{"compound": "Ti2Mo2N3", "space_group": "I4/mmm", "method": "PET-OMat-S (machine-learned potential)", "bulk modulus B_0 [GPa]": 271}
{"compound": "LuFClI", "space_group": "R3m", "method": "rVV10", "bulk modulus B_0 [GPa]": 35}
{"compound": "HfAg2", "space_group": "P6/mmm", "method": "PBEsol", "bulk modulus B_0 [GPa]": 132}
{"compound": "Ti2RuAl5", "space_group": "Cmmm", "method": "PBEsol", "bulk modulus B_0 [GPa]": 136}
{"compound": "SnGeSi2O8", "space_group": "Cmm2", "method": "PBEsol", "bulk modulus B_0 [GPa]": 244}
{"compound": "HfZr5Al3N3", "space_group": "Cm", "method": "PBEsol", "bulk modulus B_0 [GPa]": 151}
{"compound": "Zr4TiIn", "space_group": "P4/mmm", "method": "HSE06", "bulk modulus B_0 [GPa]": 96}
{"compound": "In5AlP6", "space_group": "R3", "method": "SevenNet-0 (machine-learned potential)", "bulk modulus B_0 [GPa]": 58}